Within r2SCAN+SOC, the (100) MoTa2 surface in C2/m (4.0 Å film) is found to have a vacuum work function of 4.1 eV.

Within PET-OMat-S (machine-learned potential), Zr12AlIn5N6 in P-62m is found to have a volume of 18 Å^3/atom.

Ga2Au2MgSr in P-3m1 was studied in PBEsol, where its volume equals 21 Å^3/atom.

Within HSE06, the neutral v_O defect (next to 4 Y) in IrY6O12 in R-3 (38-atom cell) is found to have a theoretical maximum bandgap in the neighbourhood of the Fermi energy of 1.712 eV, a theoretical electronic gap between occupied and empty levels of 1.712 eV, a total spin moment per cell of 4 Bohr magnetons and a largest on-site spin moment of 1.081 Bohr magnetons.

Within OFR2, the Sb_Si defect in tetragonal YSi2 (1 in 36) is found to have a N(E) within ~0.4 eV of EF of 0.412 states/eV per atom.

Within PBEsol, the Se_O defect in sinoite (Si2N2O) (1 in 12) is found to have a substitution energy of 4.7 eV.

the (11-20) SnIn2Au2Pd3 surface in R3m (11.1 Å film) was studied in optB88-vdW (remark: doubtful: the cells may differ in a second way, such as a distortion that only some of them made, so their differences needn't come from the stated change), where its N(E) within ~0.2 eV of EF equals 0.368 states/eV per atom.

Within PBEsol, the Cl_O defect (4-fold site) in M-type TaGdO4 in C2/c (1 in 16) is found to have an a-axis length of 7.000 angstrom, a length of lattice vector b of 11.22 angstrom, a c of 5.117 angstrom, a mean shortest interatomic distance from the doping site of 2.428 angstrom and an atomic volume change ΔΩ/Ω0 of 5.691 %.

Within PET-OMat-S (machine-learned potential), In4Pd5Zr in P4/mmm is found to have a c44 of 34.34 GPa and a ν_VRH of 0.382.

A free-standing 2D crystal of Pb2SSe was studied in r2SCAN (remark: doubtful), where its valence band maximum below the vacuum level equals 4.5 eV.

Within revM11, Pt substituting for Si in SiN2 in Pa-3 (25% Pt) is found to have a theoretical maximum bandgap in the neighbourhood of the Fermi energy of 9.397 eV and a theoretical electronic gap between occupied and empty levels of 9.397 eV.

Within PBEsol, Co3Ga2Al in P4/mmm is found to have a lowest ω_opt(Γ) (< 0 if imaginary) of 135.0 1/cm.

Within r2SCAN, Y5Pd4In in P4/mmm is found to have a N(E) within ~0.4 eV of EF of 0.596 states/eV per atom.

Within r2SCAN, the (100) In5PAs2Sb2 surface in I-4m2 (4.4 Å film) is found to have an E_surf of 0.4 J/m².

Within r2SCAN, the (100) surface of CaYZn4 in Immm (4.4 Å film) is found to have a N(E) within ~0.2 eV of EF of 0.913 states/eV per atom.

the (100) Zn4Cu4Ca surface in I4/m (8.2 Å film) was studied in PBEsol (remark: doubtful: the cells may differ in a second way, such as a distortion that only some of them made, so their differences needn't come from the stated change), where its E_surf equals 0.8 J/m².

Within r2SCAN+SOC, the (110) Cu2PdPt surface in Fm-3m (6.3 Å film) is found to have a vacuum work function of 5.2 eV.

The (100) surface of TaAsO5 in P4/n (13.3 Å film) was studied in r2SCAN, where its valence band maximum below the vacuum level equals 8.2 eV.

Within PBEsol, AgF2H in R-3m is found to have a theoretical minimum direct band gap of 1.407 eV.

A neutral N interstitial in Sc2InAl3N6 in P-3m1 (48-atom cell, from the pure elements) was studied in PET-OMat-S (machine-learned potential), where its formation enthalpy equals 3.2 eV.

Within HSE12, the (11-20) Cd2Mg2S3Te surface in R3m (10.5 Å film) (remark: doubtful: it includes the strain energy of another functional's geometry) is found to have an E_surf of 0.4 J/m².

Within PBEsol, the Cd_In defect (site 1 of 2) in In3Pd12Pt in P4/mmm (1 in 6) is found to have a N(E) within ~0.4 eV of EF of 0.960 states/eV per atom.

Within PET-OMat-S (machine-learned potential), Zn substituting for Al in Fe7Al in I4/mmm (1 in 4) is found to have a substitution energy of 1.1 eV.

Within r2SCAN, the Sb_Hg defect (site 3 of 3) in Hg3Cd4MgS8 in P3m1 (1 in 9) is found to have a substitution energy of 1.6 eV.